First-principles data

| Crystal | Case | Functional | Remark | Result |
|---|---|---|---|---|
| α-cristobalite SiO2(101) with 4.9 single silanols per nm² | reaction O-H* + Hf(OMe)4 → O-Hf(OMe)3* + MeOH (first ligand exchange), 1.63 nm² cell | r2SCAN+rVV10 | - | d(H–O) at the TS (bond formed) 1.37 Å; d(Hf–O) at the TS (bond formed) 2.35 Å; TS bond length of the O–H bond that is cleaved 1.09 Å; TS bond length of the Hf–O bond that is cleaved 2.20 Å; ν_i(TS), lower bound 74 1/cm |
| amorphous HfO2 with 6.7 OH per nm² | reaction OH* + benzotriazole → C6H4N3* + H2O, 1.19 nm² cell | r2SCAN+rVV10 | one patch of a glass that a learned potential made; other bonds change too | d_TS(H–O) of the bond formed in the reaction 1.14 Å; d_TS(Hf–N) of the bond formed in the reaction 2.43 Å; d_TS(N–H) of the bond cleaved in the reaction 1.37 Å; lower bound on the imaginary frequency along the reaction coordinate at the transition state 254 1/cm |
| monoclinic ZrO2(-111), hydroxylated (4.5 bridging OH per nm²) | reaction C4H9O2* + H2 → C4H10O2 + H* at a full inhibitor layer of butanal (bound by butanal + H* → C4H9O*; 3.0 per nm²), 1.33 nm² of surface per supercell | r2SCAN+rVV10 | the reference surface relaxed to a lower form | d_TS(H–O) of the bond formed in the reaction 1.15 Å; d_TS(H–Zr) of the bond formed in the reaction 2.03 Å; H-H separation in the transition state, bond broken in the reaction 1.07 Å; shorter of the two scissile oxygen–zirconium bond distances at the transition state 2.34 Å; oxygen–zirconium distance in the transition state for the longer of the two such bonds broken in the reaction 2.83 Å; lower bound on the imaginary frequency along the reaction coordinate at the transition state 158 1/cm |
| amorphous Al2O3 with 7.2 OH per 100 Å² of surface | reaction C6H6O3P* + H* → PhPO3H2 at a full inhibitor layer of phenylphosphonic acid (bound by PhPO3H2 + OH* → PC6H6O3* + H2O; 3.6 per nm²), 1.11 nm² of surface per supercell | r2SCAN+rVV10 | one patch of a glass that a learned potential made; the saddle may be that of another motion; the slab has a lower form | d_TS(H–O) of the bond formed in the reaction 0.99 Å; d_TS(O–H) of the bond cleaved in the reaction 1.81 Å; lower bound on the imaginary frequency along the reaction coordinate at the transition state 227 1/cm |